Crystal & Symmetry & Case & Theory & Remark & Result \\
\hline
BaZnF$_{4}$ & No. 36 & yttrium substituting for barium, under the most favorable growth conditions for the defect & r2SCAN with HSE06 band edges & - & formation energy with the Fermi level at midgap 0.05 eV \\
LaAg$_{3}$P$_{2}$S$_{8}$ & No. 15 & neodymium substituting for lanthanum, under the most favorable growth conditions for the defect & r2SCAN with HSE06 band edges & - & formation energy with the Fermi level at midgap -0.06 eV \\
FeCr$_{2}$S$_{4}$ (20-1) & No. 12 & S-terminated, with Cr beneath & r²SCAN & - & vertical relaxation of surface sulfur (negative towards the centre of the slab) 0.01 Å \\
Sr4Ta2O9 & P63/m & Ta on Sr's site, site 2b at 0 0 0 & HSE06 & further charges may be stable; From another starting structure this defect rearranged the whole cell, so a lower form exists, its energies are upper limits, and its levels may be wrong & E(2+/3+) - E$_{VBM}$ 4.17 eV; E$_{CBM}$ - E(2+/3+) 1.72 eV; E(+/2+) - E$_{VBM}$ 4.54 eV; E$_{CBM}$ - E(+/2+) 1.35 eV; E(-/+) - E$_{VBM}$ 4.99 eV; E$_{CBM}$ - E(-/+) 0.90 eV \\
anglesite (PbSO$_{4}$) & No. 62 & (001) facet, terminated by 2 O, with S beneath & r²SCAN & - & E$_{surf}$ 0.4 J m-2 \\
tetragonal SrHfO$_{3}$ & No. 140 & niobium substituting for hafnium & r2SCAN with HSE06 band edges & The perfect crystal gains by a distortion that a defect or a carrier set off in another calculation, so it is probably unstable at 0 K, and these numbers are for the undistorted form & no. of unpaired electrons for defect charge +1 0.00; no. of unpaired electrons for defect charge 0 1; no. of unpaired electrons for defect charge -1 2; no. of unpaired electrons for defect charge -2 3 \\
h-BN & No. 194 & complex of a boron antisite on the nitrogen site and a nitrogen-site vacancy & HSE06 & B_N–v_N(-2) has rearranged away from the named sites & total spin moment for q = -2 1 Bohr magnetons \\
ordered W$_{0.875}$Mo$_{0.125}$Se$_{2}$ & No. 187 & niobium substituting for tungsten, 3k position, fractional coordinates 0.83, 0.17, 0.5, growth optimized for forming this defect & r2SCAN+rVV10 with HSE06 band edges & - & ΔE$_{f}$(q = 0) with the Fermi energy at the VBM 0.32 eV; ΔE$_{f}$(q = -1) with the Fermi energy at the VBM 0.41 eV \\
FeAlF$_{5}$ (010) & No. 71 & F-terminated, with FeAlF$_{3}$ beneath & r2SCAN+U & - & calculated surface gap 3.16 eV \\
ordered In$_{1.5}$Ga$_{0.5}$O$_{3}$ & No. 148 & interstitial oxygen, under the most favorable growth conditions for the defect & r2SCAN with HSE06 band edges & - & formation energy with the Fermi level at midgap 2.84 eV \\
Cu$_{5}$O$_{4}$(PO$_{4}$)$_{2}$ (120) & No. 2 & terminated by a half-occupied layer of O, with O, a half-occupied layer of O and CuO$_{2}$P beneath, from the bulk band edges & r²SCAN & - & IP 7.5 eV \\
Na$_{2}$CuCrF$_{7}$ (110) & No. 62 & terminated by a half-occupied layer of F, with F, F, 2 F, 2 F, Na$_{4}$Cu$_{2}$Cr$_{2}$, 2 F, 2 F, F, F and 2 F beneath & r2SCAN+U & - & filled surface-state position with respect to the VB maximum 0.42 eV; isotropic surface stress f (tensile positive) 0.9 N/m \\